* TaWC2 (space group P-6m2): DFT-r2SCAN density 14.77 g/cm³, energy above competing phases 221 meV/atom, cohesive energy 8.00 eV/atom, states at Fermi level 0.43 per eV per atom
* BaO(100)/rhombohedral BaTiO3(11-20) interface: r2SCAN+rVV10 work of separation 0.588 J/m², shortest distance across 2.56 Å, interface dipole -1.21 eV
* Ga0.5625In0.4375As/AlSb0.375As0.625 heterostructure grown on In0.875Al0.125As(001): HSE06+SOC electron barrier from the first layer into the second 0.863 eV, hole barrier from the first layer into the second 0.168 eV, calculated first layer's gap 0.304 eV, calculated second layer's gap 1.34 eV
* NaAlF4(010)/SrMoO4(001) interface: r2SCAN+rVV10 work of separation 0.353 J/m², shortest distance across 2.41 Å, interface dipole -0.383 eV
* BAs(111)A contacted by Cd(0001), lattice match 3: r2SCAN+rVV10 with HSE06 band edges (remark: this method failed a lab check: a barrier's change between two metals on one substrate) electron barrier 1.34 eV, hole barrier 0.413 eV
* LaCuOSe(102) contacted by BaMoO3(100): r2SCAN+rVV10 with HSE06 band edges (remark: this method failed a lab check: a barrier's change between two metals on one substrate) electron barrier 1.36 eV, hole barrier 1.26 eV
* SrZnF4(101)/BeO(10-10): r2SCAN+rVV10 with HSE06 band edges valence offset (film less substrate) -2.20 eV, conduction offset (film less substrate) -4.13 eV
* Y on top of amorphous HfSiO4: DFT-r2SCAN (remark: a learned potential made the glass; this method failed a lab check: effective work function on HfO₂) effective work function 3.68 eV
* ZnGa2GeP4(001) (space group P-42m): DFT-r2SCAN (remark: may be polar) surface energy 1.08 J/m²
* Nb2AlC(0001)/4H SiC(0001)A interface: r2SCAN+rVV10 (remark: this method failed a lab check: work of separation) work of separation 5.36 J/m²
* cubic GeTe(100)/cubic GaN(110): r2SCAN+rVV10 with HSE06 band edges valence offset (film less substrate) 2.18 eV, conduction offset (film less substrate) -0.543 eV
* monolayer BiBrTe stacked on monolayer HfNBr: r2SCAN+rVV10 with HSE06 band edges electron barrier from the lower sheet into the upper -0.470 eV
* Co2MnGe(110)/Bi2S3(100) interface: r2SCAN+rVV10 shortest distance across 2.21 Å, interface dipole 0.180 eV
* Pm-3m LuPd(100) on Fm-3m LiBr(100): r2SCAN+rVV10 (remark: this method failed a lab check: work of separation) work of separation 0.533 J/m²
* Fm-3m BaF2(110) on Imma Zn2SnO4(010) [spinel (110)], fit 2: r2SCAN+rVV10 with HSE06 band edges valence offset (film less substrate) -3.00 eV, conduction offset (film less substrate) 3.01 eV
* monolayer PdSe2 on NbSe2: r2SCAN+rVV10 with HSE06 band edges (remark: this method failed a lab check: a barrier's change between two contacts, against spectra) electron barrier 1.68 eV, hole barrier 0.566 eV
* Au(111)/WC(11-20) interface: r2SCAN+rVV10 work of separation 3.08 J/m², shortest distance across 2.14 Å, contact potential 0.461 eV
* ordered CaSn0.75Ge0.25 (space group Pmm2): DFT-r2SCAN density 4.23 g/cm³, cohesive energy 3.48 eV/atom, states at Fermi level 0.38 per eV per atom
* Ca3Ti2O7(110)/4H SiC(11-20) interface: r2SCAN+rVV10 work of separation 2.45 J/m², shortest distance across 1.67 Å, interface dipole -2.57 eV
* GaAs(110)/MnF2(100) interface: r2SCAN+rVV10 work of separation 0.454 J/m², shortest distance across 1.96 Å, interface dipole -0.170 eV
* IrO2(100)/BeTe(110) interface: r2SCAN+rVV10 shortest distance across 1.47 Å, interface dipole 1.71 eV
* KZnF3(110)/cubic CdS(110): r2SCAN+rVV10 with HSE06 band edges valence offset (film less substrate) -2.47 eV, conduction offset (film less substrate) 1.80 eV
* In0.125Al0.375Ga0.5N/AlN heterostructure grown on AlN(0001): HSE06+SOC electron barrier from the first layer into the second 1.47 eV, calculated first layer's gap 3.26 eV, calculated second layer's gap 5.64 eV
* Pt(110)/Nb4O5(100) interface: r2SCAN+rVV10 work of separation 5.22 J/m², shortest distance across 2.53 Å, contact potential 1.25 eV